{"formula": "MgHg3Se4", "sg": "Pm-3m", "xc": "MS2", "density of states within about 0.4 eV of the Fermi level [states/eV per atom]": 0.347}
{"formula": "Pt4 S2 Se5 Te1", "sg": "P3m1", "case": "+1.5% biaxial strain in the (0001) plane", "xc": "rVV10", "density of states within about 0.4 eV of the Fermi level [states/eV per atom]": 0.317, "energy relative to the unstrained cell [meV/atom]": 4.575, "mean in-plane stress, positive in tension [GPa]": 2.224}
{"formula": "Ge1 Te2", "sg": "P2_1/c", "xc": "rVV10", "density of states within about 0.4 eV of the Fermi level [states/eV per atom]": 0.344}
{"formula": "Ir1 Pt10 Rh1", "sg": "C2/m", "case": "+4.5% biaxial strain in the (001) plane", "xc": "LDA", "density of states within about 0.4 eV of the Fermi level [states/eV per atom]": 1.572}
{"formula": "Ag3Y6Al2In", "sg": "Immm", "case": "on the lattice of Mg3Y6Al2In", "xc": "r2SCAN", "density of states within about 0.4 eV of the Fermi level [states/eV per atom]": 0.633}
{"formula": "Mo1 Sn1 Te4", "sg": "Pmmn", "xc": "r²SCAN+rVV10", "density of states within about 0.4 eV of the Fermi level [states/eV per atom]": 0.545}
{"formula": "ZnTa3B8", "sg": "P6/mmm", "case": "on the lattice of MgTa3B8", "xc": "r²SCAN+SOC", "density of states within about 0.4 eV of the Fermi level [states/eV per atom]": 0.227}
{"formula": "Ni1 Y1", "sg": "P2_1/m", "xc": "HSE06", "remark": "doubtful: it relaxed to a cell whose proportions differ from the given one's by over 8%", "density of states within about 0.4 eV of the Fermi level [states/eV per atom]": 0.568, "highest zone-centre vibration of the computed cell [cm⁻¹]": 177.1}
{"formula": "Cr1 Cu1 Ga2 Rh4", "sg": "P4/mmm", "case": "at 2.5 GPa", "xc": "PBEsol", "density of states within about 0.4 eV of the Fermi level [states/eV per atom]": 0.658, "highest zone-centre vibration of the computed cell [cm⁻¹]": 277.3, "largest spin moment on one atom [μB]": 2.313}
{"formula": "Al1 B2", "sg": "P6/mmm", "xc": "LDA", "density of states within about 0.4 eV of the Fermi level [states/eV per atom]": 0.121}
{"formula": "Ag1 Mg2 Zn3", "sg": "R-3m", "xc": "BEEF-vdW", "density of states within about 0.4 eV of the Fermi level [states/eV per atom]": 0.275}
{"formula": "Ba2Mg2Al5Ga", "sg": "C222", "xc": "LDA", "density of states within about 0.4 eV of the Fermi level [states/eV per atom]": 0.364, "energy of mixing from BaMgGa3 and BaMgAl3 in the I-4m2 structure [meV/atom]": 14.38}